Simulation summary

We ran r2SCAN+rVV10 on acetone adsorbed on amorphous SiO2 with 4.1 F per nm² (undissociated, 0.69 molecules/nm²) (remark: one small patch, and a learned potential made the glass; the surface is metastable, as it has a lower form; at best metastable, as a reacted form is lower in r2SCAN+rVV10) and found that its shortest nonbonded distance from adsorbate O to surface O is 2.75 Å.